Computed values

With r2SCAN+D3(BJ), we obtain for a sheet of InRhBr6 (C2) (1 layer) a computed band gap of 2.19 eV. Calculations on a Sb dopant on a Si site (Sb_Si) in InS₃Si (P3̄1m, No. 162) (on 1 of 6 sublattice sites) with rSCAN yield a net spin moment of the cell of 0.967 μB and a largest spin moment on one atom of 0.148 μB.